Crystal; Symmetry; Functional; V/N [Å³ per atom]
Al3Hf2Pd; R-3m; SCAN; 16.6